First-principles data

Crystal  Symmetry  Functional  Remark  Mean electron effective mass [electron masses]
AgGa₂LiSe₄  I-4, No. 82  r2SCAN+D3(BJ)  -  0.18
Al₂BGaN₄  Pm, No. 6  hybrid DFT (HSE06)  -  0.40
N₄Sc₂SnZn  I-4, No. 82  hybrid DFT (HSE06)  -  0.48
O₄PbSr₃  I4mm, No. 107  rVV10  -  0.84
Cd4Br3Cl5  Pm  HSE06+D3(BJ)  -  0.32
AlInN₄Sc₂  P4mm, No. 99  DFT (r2SCAN)  -  0.31
yttrium sesquiselenide (Y₂Se₃)  C2/m, No. 12  vdW-DF-cx  doubtful  0.39
Ba₂O₆PbZr  I4/m, No. 87  DFT (PBEsol)  -  0.37
Ba₄O₅Sr  I4/m, No. 87  DFT (PBEsol)  doubtful  0.51
O₄Zn₂Zr  Pbam, No. 55  DFT-LDA  -  0.35
HfPt₂S₂Se₄  C2/m, No. 12  HSE06+D3(BJ)  -  0.62
Cl₄CsTlZn  I4mm, No. 107  DFT (r2SCAN)  -  0.83
Mn2Pb3Se2Te3  R3m  DFT (r2SCAN)  not the ground state  0.19
S₈Ti₃Zr  P1, No. 1  DFT (r2SCAN)  -  0.73
Na4ZnAs2  R-3m  DFT (PBEsol)  -  0.15
AuK₅O₂Se  P4/mmm, No. 123  HSE03+SOC  -  0.89
Cu₂LuO₄Sc  P-3m1, No. 164  DFT (PBEsol)  -  0.89
CsKO₄P₂  C2, No. 5  TASK  -  1.40
Li₂PRbSSe₃  Cm, No. 8  r2SCAN+D4  -  0.60
GaN₄Sc₂Y  C2/m, No. 12  DFT (PBEsol)  -  0.31
Br₄CaLi₂  C2/m, No. 12  rev-vdW-DF2  -  0.35
BaBeHSb  P3m1, No. 156  LAK  -  0.64
Ga₂Na₂SeTe₃  C2, No. 5  DFT-LDA  -  0.18
Al₇P₂Sb₅  R3m, No. 160  DFT (PBEsol)  doubtful: the gap is so narrow that the bands may be inverted  0.14
HfPtSe₆Ti  P312, No. 149  r2SCAN+rVV10  -  1.10
AlIn₄P₅  Imm2, No. 44  DFT (r2SCAN)  -  0.11
In6Al2P5As3  Cm  hybrid DFT (HSE06)  -  0.09
HgMgS₂  Pmn2₁, No. 31  DFT (r2SCAN)  -  0.24
Al₃As₂Sb  P3m1, No. 156  TASK  -  0.32
Cd₃MgSeTe₃  Pm, No. 6  DFT (r2SCAN)  -  0.13
SnB2TiO6  R-3  DFT (r2SCAN)  doubtful  2.14
Ca2PdO4  Cmmm  DFT (PBEsol)  -  1.33